DFT results

## hcp Ag [P63/mmc], Mo substituting for Ag, 1 in 36
r²SCAN results
spin polarization ratio near the Fermi energy: 1.34 %

## Ba3RuCu2O9 [#164], neutral missing copper atom, 30-atom supercell
GGA-PBEsol results
remark: doubtful
spin polarization ratio near the Fermi energy: 17.69 %
net spin magnetic moment per cell: 1.673 μ_B

## Ag2IrF6 [#162], lead at the silver position, substituted fraction x = 1/6
r²SCAN results
spin polarization ratio near the Fermi energy: -66.07 %
net spin magnetic moment per cell: 2 μ_B
highest spin magnetic moment among all atomic sites: 0.384 μ_B

## Ba3Fe2PbO9 [#164]
r²SCAN results
remark: doubtful
spin polarization ratio near the Fermi energy: 71.29 %

## Sc5Co4Sn [#123]
N12 results
remark: doubtful
spin polarization ratio near the Fermi energy: 5.48 %
highest spin magnetic moment among all atomic sites: 0.284 μ_B

## (100) Mn3Zn2Ga2 surface [#12], 4.5 Å thin film
GGA-PBEsol results
remark: doubtful
spin polarization ratio near the Fermi energy: -28.90 %

## (101) CaMnSb2 surface [#129], 4.0 Å thin film
GGA-PBEsol results
remark: not the ground state; doubtful
spin polarization ratio near the Fermi energy: -13.91 %

## Sc2FePt, film with its surfaces parallel to the (110) planes, with a thickness of about 11 Å
HSE results
spin polarization ratio near the Fermi energy: -0.69 %
highest spin magnetic moment among all atomic sites: 2.724 μ_B